DFT results

| Compound | Case | Method | Si-O Wiberg bond order (new bond) |
|---|---|---|---|
| second intermediate (Int2) in aqueous HF/H₃O⁺ cleavage of the Si-N bond in the Si(NH₂)₃-N(CH₃)SiH₃ SiCN cluster model | 3 further explicit waters, etchant at 1 mol/L, its parts already together, associative path; at this point: adduct | ωB97M-V/SMD//B3LYP-D4 | 0.74 |